{"compound": "bare a-InGaZnO4", "system": "surface O atom (bonded to 3 Zn, and to Ga of the adsorbate; 1.7 Å below the adsorbate-free surface's top heavy atom) beside reacted GaEt3 (split into C4H10Ga (on O) and C2H5 (on Ga)), coverage 0.86 per nm²", "method": "r2SCAN+rVV10", "remark": "one small patch, and a learned potential made the glass; other products may be lower", "shortest bond length O-Zn [Å]": 1.92, "longest bond length O-Zn [Å]": 2.04, "bond length O-Ga (to the adsorbate) [Å]": 2.01}